Simulation summary

| crystal | space group | system | functional | remark | result |
|---|---|---|---|---|---|
| MgFeCo3O8 | R-3m | neutral interstitial Xe, 26-atom cell, from the pure elements | DFT (PBEsol) | - | formation energy 5.38 eV |
| GdAlF6 | Fm-3m | - | HISS | doubtful | hole mass (harmonic mean over directions) 5.193 m_e |
| Co2AgCu | R3m | (11-20)-oriented surface, 7.8 Å film | HSE12s | doubtful: the run may have ended in a false, metastable or unconverged electronic or spin state | magnetic moment 1.07 μB/atom |
| C40 tantalum digermanide | - | (0001)-oriented surface, 4.5 Å film | DFT (r2SCAN) | - | mean distance to the nearest neighbour 2.632 Å; distance between the film's outermost nuclei 2.513 Å; shortest distance between two atoms 2.632 Å |
| Cr2RhN | R3m | (11-20)-oriented surface, 8.0 Å film | DFT (PBEsol) | - | work function 4.49 eV |
| In2Al4As5Sb | P3m1 | Sn dopant on an Al site (site 2 of 4), 1 in 16 | DFT (r2SCAN) | doubtful: the moment doesn't fit the electron count, so bands are partly filled on this k-mesh | net spin moment of the cell 0.556 μB; largest spin moment on one atom 0.093 μB |
| ordered Cd0.5Zn0.5Te | R3m | neutral Te self-interstitial, under -3% of biaxial strain in the (0001) plane ({111} on the underlying cubic axes), 28-atom cell | DFT (PBEsol) | - | largest shift of a host atom 1.981 Å |
| Pd3AgTe | P21/m | (010)-oriented surface, 9.4 Å film | HISS | doubtful: it includes the strain energy of another functional's geometry | surface energy 0.75 J/m2 |
| molybdenum dioxide (MoO2) | Fm-3m | P dopant on an O site, 1 in 32 | r²SCAN-L | doubtful: it includes the strain energy of another functional's geometry | substitution energy 6.75 eV |
| Ta3WMo4 | P4/mmm | neutral Ta vacancy (site 1 of 2), 32-atom cell, from the pure elements | DFT (r2SCAN) | - | formation energy 5.12 eV |
| MgCdHg2S4 | I-42m | - | TASK | - | electron effective mass 0.21 m_e |
| Pd2Cu | I4/mmm | (101)-oriented surface, 13.2 Å film | r²SCAN+SOC | - | density of states within about 0.2 eV of the Fermi level 1.134 states/eV per atom |
| Zr4RhGa | I422 | (100)-oriented surface, 16.6 Å film | r²SCAN+D3(BJ)+SOC | - | work function 3.31 eV |
| iron trigallide (FeGa3) | P42/mnm | Mn dopant on a Fe site, 1 in 8 | optB88-vdW | doubtful: it includes the strain energy of another functional's geometry | substitution energy 0.51 eV |
| LaRuIn | P31m | - | r²SCAN+SOC | - | density of states within about 0.4 eV of the Fermi level 0.720 states/eV per atom |
| Mg4Sn3 | Immm | (001) surface, 11.3 Å film | vdW-DF2 | - | density of states within about 0.2 eV of the Fermi level 0.412 states/eV per atom |